Computed values

compound & system & theory & remark & C_Q(¹⁷O) [MHz] \\
\hline
amorphous InGaZnO$_4$ cooled from the melt at 270 K/ps & O atom (bonded to 1 In, 1 Ga and 1 Zn at 1.82 to 2.11 Å), sample 7, generated by quenching, no defect introduced & LAK on r2SCAN geometries & such values missed their lab check; a learned potential made the glass & 3.69 \\